At the DFT (PBEsol) level, Ge4C (R3m, #160) ((0001)-plane biaxial strain: +3%) shows an electronic density of states near the Fermi level (within about 0.2 eV) of 0.120 states/eV per atom, an energy difference ΔE with respect to the unstrained lattice of 17.60 meV per atom and an average in-plane normal stress (+ tensile, − compressive) of 4.915 GPa.
At the BEEF-vdW level, VTe2 (P-3m1) shows a wavenumber of the lowest-lying optical phonon at the Brillouin zone centre (negative if imaginary) of 95.51 cm⁻¹.
At the r²SCAN+D3(BJ) level, Hf3Se2 (I4/mmm, #139) (ε_[110] = +0.5%, uniaxial) shows an electronic density of states near the Fermi level (within about 0.2 eV) of 0.293 states/eV per atom, an energy difference ΔE with respect to the unstrained lattice of 0.479 meV per atom and a longitudinal stress in uniaxial tension (+) or compression (−) of 1.317 GPa.
At the HISS level, CdMg3S2Te2 (Pm) (-1.5% biaxial strain in the (001) plane) shows a calculated band gap of 2.2 eV.